Calculations on CoIn₂Li₃O₆ (space group C2/m, No. 12) with LDA (remark: doubtful) yield a hole eff. mass (directional harmonic avg.) of 4.891 m0.
With GGA-PBEsol, we obtain for Sn3SiO8 (space group P2) (remark: doubtful) a hole eff. mass (directional harmonic avg.) of 2.265 m0.